monoclinic BeCdSe2 (Cm, #8)
functional: DFT-r2SCAN
K0: 62 GPa

tetragonal GaPt5As (P4/mmm, #123)
functional: DFT-r2SCAN
K0: 216 GPa